Simulation summary

At the r2SCAN level, Pt<sub>Al</sub> in corundum (Al<sub>2</sub>O<sub>3</sub>) shows a nearest-neighbour distance d<sub>NN</sub> of Pt (neighbour: O), charge -1 of 2.09 Å, an off-center distance of the Pt dopant, charge state -1 of 0.11 Å, a nearest-neighbour distance d<sub>NN</sub> of Pt (neighbour: O), charge -3 of 1.96 Å and an off-center distance of the Pt dopant, charge state -3 of 1.00 Å.